Simulation summary

Compound, Space group, System, Functional, net spin magnetic moment per cell [μB], Largest atomic spin magnetic moment [μB]
ZnGaAlS₄, #82, "Au_Zn defect, 1 of 5 replaced", DFT (r2SCAN), 1, 0.272
CaFeSbO₅, #15, "neutral v_Fe defect, supercell of 32 atoms", DFT (r2SCAN), 6, 3.797